non-polar orthorhombic (Pbcn) HfO2 with La on 3.12% of the cation sites and F on 1.56% of the anion sites, stress-free, one quasi-random Hf31LaO63F cell by r²SCAN+rVV10 -> effective coordination number around F 2.6, average bond length of F 2.221 Å
polar orthorhombic (Pca21) ZrO2 with N on 1.56% of the anion sites and F on 1.56% of the anion sites, stress-free, Zr32O62NF cell by r²SCAN+rVV10 -> effective coordination number around F 3.0, average bond length of F 2.256 Å
tetragonal (P42/nmc) ZrO2 with N on 3.12% of the anion sites and F on 3.12% of the anion sites, stress-free, Zr32O60N2F2 cell by r²SCAN+rVV10 -> effective coordination number around F 2.5, average bond length of F 2.214 Å
cation-anion co-doped ZrO₂ (Al on 3.12% of metal sites, F on 1.56% of anion sites) in the antipolar orthorhombic Pbca phase, stress-free, one quasi-random Zr31AlO63F cell by r²SCAN+rVV10 -> effective coordination number around F 2.7, average bond length of F 2.241 Å